Computed values

Bi3Ca7O2 [I4/mmm], +0.8% biaxial strain in the (001) plane by PET-OMat-S (machine-learned potential) -> strain energy per atom 0.790 meV/atom, average in-plane stress (tensile positive) 0.607 GPa
Al6NiTi [C2], -2.4% uniaxial strain along [100], other dimensions held by MEAM (force field) -> strain energy per atom 5.284 meV/atom, uniaxial tensile stress (negative in compression) -4.790 GPa
Zn3Cd2Se5 [I-4m2] by SG4 -> calculated electronic band gap 0.8 eV
Na4KI5 [Immm] by DFT-r2SCAN -> m_e* 0.30 m_0
Cd3Ag2Y2 [C2/m] by DFT (LDA) -> electronic density of states near the Fermi level (within about 0.2 eV) 0.662 states/eV per atom
Sn3HfS6Se2 [P3m1], +1.5% biaxial strain in the (10-10) plane by rev-vdW-DF2 -> calculated direct band gap 0.748 eV
K2H2Te [C2/c] by PET-OMat-S (machine-learned potential) -> average volume per atom 28 Å³/atom
NiCo2Mo [I-4m2] by DFT-PBEsol -> total magnetic moment per atom 0.3 Bohr magnetons per atom
Al4Cu2Ti3 [C2/m] by PET-OMAD-S (machine-learned potential) -> average volume per atom 15 Å³/atom
SnHfSSe3, nanosheet by DFT-HSE06 -> EA 6.0 eV
V5TaO12 [C2/m] by DFT-r2SCAN -> average volume per atom 10 Å³/atom
YTiTaO6 (yttrium titanium tantalum oxide) [P42nm] by PET-OMat-S (machine-learned potential) -> lowest optical phonon frequency at Γ (imaginary shown as negative) -47.32 cm^-1